Computed values

1. In2Sc [I41/amd]: r2SCAN color coordinate L* 83, a* 0.00, CIELAB b* 4, C* value in CIELAB color space 4
2. Ag4Ba2GaIn3 [P-4m2]: r2SCAN color coordinate L* 87, a* -2, CIELAB b* 8, C* value in CIELAB color space 8
3. Ag6Ca5Sc [Cmmm]: r2SCAN color coordinate L* 83, a* 0.00, CIELAB b* 8, C* value in CIELAB color space 8
4. LaRhS [P-6m2]: r2SCAN color coordinate L* 74, a* -1, CIELAB b* 7, C* value in CIELAB color space 7